Task: estimate the r2SCAN meta-GGA result for the neutral Ga vacancy (site 1 of 6) in As2Ga6InP5 (R3m) (42-atom simulation cell) (remark: doubtful: the moment doesn't fit the electron count, so bands are partly filled on this k-mesh).
Answer: net spin magnetization integrated over the cell 1.625 Bohr magnetons and largest atomic spin magnetic moment 0.324 Bohr magnetons